Computed values

According to rev-vdW-DF2, ScTiP2 (P4/mmm) has a D(E) averaged from about 0.2 eV below to about 0.2 eV above E_F of 0.492 states/eV per atom and a Fermi-surface average of v_F of 4.831 10⁵ m/s. At the HSE06 level, W2IrPt (No. 47) shows a D(E) averaged from about 0.2 eV below to about 0.2 eV above E_F of 0.416 states/eV per atom and a Fermi-surface average of v_F of 6.189 10⁵ m/s. According to vdW-DF3-opt2, BaIr2As2 (No. 139) has a D(E) averaged from about 0.2 eV below to about 0.2 eV above E_F of 0.556 states/eV per atom. According to HSE06, ScCoSi (No. 129) (at the lattice parameters of LuCoSi) has a D(E) averaged from about 0.2 eV below to about 0.2 eV above E_F of 0.242 states/eV per atom. At the r2SCAN level, Ni2Cu2InSn (No. 107) shows a D(E) averaged from about 0.2 eV below to about 0.2 eV above E_F of 0.466 states/eV per atom. At the HSEsol+SOC level, TiMo3B4 (No. 25) (at the lattice parameters of TiNb3B4) shows a D(E) averaged from about 0.2 eV below to about 0.2 eV above E_F of 0.306 states/eV per atom. According to LDA, Zr2MgAl (Pmmm) has a D(E) averaged from about 0.2 eV below to about 0.2 eV above E_F of 0.795 states/eV per atom and a Fermi-surface average of v_F of 3.323 10⁵ m/s. According to PBEsol, TiTa2CN2 (No. 164) has a D(E) averaged from about 0.2 eV below to about 0.2 eV above E_F of 0.418 states/eV per atom, a G_H of 194.9 GPa, an aggregate Young's modulus Y (VRH) of 487.2 GPa, an elastic stiffness constant C11 of 578.7 GPa, an elastic stiffness constant C12 of 174.9 GPa and an elastic stiffness constant C13 of 224.8 GPa. At the optB88-vdW level, ScRhCuSi (No. 216) shows a D(E) averaged from about 0.2 eV below to about 0.2 eV above E_F of 0.550 states/eV per atom and a Fermi-surface average of v_F of 4.236 10⁵ m/s. According to r²SCAN+SOC, Fe4Pt5 (No. 139) has a D(E) averaged from about 0.2 eV below to about 0.2 eV above E_F of 0.840 states/eV per atom, a maximum local spin moment of 3.276 μB and a maximum absolute m_orb over all atomic sites of 0.074 μB. At the r²SCAN+SOC level, Ta2Ru2CN (No. 6) shows a D(E) averaged from about 0.2 eV below to about 0.2 eV above E_F of 0.495 states/eV per atom. At the WC level, Ta4AlGe (I422) shows a D(E) averaged from about 0.2 eV below to about 0.2 eV above E_F of 0.614 states/eV per atom.